Calculated properties

[r2SCAN] amorphous In-Ga-Zn-O (In:Ga:Zn = 3:2:1), O atom (bonded to 2 In, 1 Ga and 1 Zn; 3.40 Å from the defect) at an O vacancy with one H 2.4 Å away (charge -1; as H on metal; the missing O was bonded to 1 In, 1 Ga and 2 Zn; the metals nearest to the vacant site are In at 1.7 Å, In at 1.9 Å, Ga at 2.5 Å, In at 2.5 Å and In at 3.4 Å) (remark: not checked against measurements; a learned potential made the glass; it may ionize in a larger cell; metals trap two of the electrons, and in HSE06 such forms are almost never as stable as charge +1; without the cell's charged background, about 0.2 eV higher per unit of positive charge; with the core hole its sign may differ): initial-state O 1s core-level shift (CLS) from the mean O binding energy in the defect-free film = 0.20 eV, initial-state contribution to the O 1s binding energy shift, referenced to the same atom with no defect present = 0.05 eV